Computed values

- adsorbate-free Mo(110), surface Mo atom (bonded to 10 Mo, and to S of the adsorbate; level with the adsorbate-free surface's top heavy atom; one of 2 alike) beside intact adsorbed PhSH, coverage 0.89 per nm²: RPBE ΔSCF on r2SCAN+rVV10 geometries (remark: its lab check passed, but had no case like this; at best metastable, as a reacted form is lower) Mo 3d5/2 core-level binding energy relative to E_F (calibrated against one experimental peak) 227.67 eV, Mo 3d5/2 CLS relative to the substrate component -0.23 eV